First-principles data

When ZrFeH (Pmma) is calculated with HSE06, the magnetic moment is 0.51 μB per atom.
We ran r2SCAN on Co₃Ni₂Pt (I4₁/amd, #141) and found that its magnetic moment is 1.27 μB per atom.
When the (110) surface of Ta5Fe (P4/mmm) (6.7 Å film) is calculated with r2SCAN, the magnetic moment is 0.13 μB per atom.
We ran HSE06 on the (110) surface of MnFe4Al3 (P4/mmm) (6.0 Å film) and found that its magnetic moment is 1.72 μB per atom.
We ran AM05 on the (112̄0) CrCuS₂ surface (R3m, #160) (5.2 Å thick) and found that its magnetic moment is 0.75 μB per atom.
We ran r2SCAN+rVV10 on an ultrathin sheet of MnRhSe₄ (P2/m, #10) (2 layers thick) and found that its magnetic moment is 0.47 μB per atom.
When AsNp₂P (P4/mmm, #123) is calculated with OFR2, the magnetic moment is 1.93 μB per atom.
We ran r2SCAN on a slab model of the (010) surface of NiSe₄V₂ (~8 Å thick, outermost Se replaced by S) (remark: doubtful) and found that its magnetic moment is 0.38 μB per atom.
When the (110) FeN₄ surface (P1̄, #2) (5.3 Å thick) is calculated with HSE06, the magnetic moment is 0.53 μB per atom.
We ran HISS on the (100) Br₅Cs₂FRe surface (I4mm, #107) (11.2 Å thick) (remark: not the ground state) and found that its magnetic moment is 0.33 μB per atom.
When Mg2TiAu3 (P4/mmm) is calculated with PBEsol, the magnetic moment is 0.12 μB per atom.
When the (110) Cl₆HgK₂Mn surface (P1̄, #2) (7.2 Å thick) is calculated with PBEsol (remark: not the ground state), the magnetic moment is 0.50 μB per atom.
We ran PBEsol on the (112̄0) FeLa₂O₆Sn surface (R3̄, #148) (11.6 Å thick) (remark: not the ground state) and found that its magnetic moment is 0.40 μB per atom.
We ran vdW-DF2 on Ni₃W (Pm3̄m, #221) and found that its magnetic moment is 0.40 μB per atom.
We ran r2SCAN on the (110) surface of Co2NiAg (P4mm) (3.7 Å film) and found that its magnetic moment is 1.20 μB per atom.
We ran PBEsol on the (100) Cu₂Ge₂U surface (I4/mmm, #139) (7.9 Å thick) and found that its magnetic moment is 0.57 μB per atom.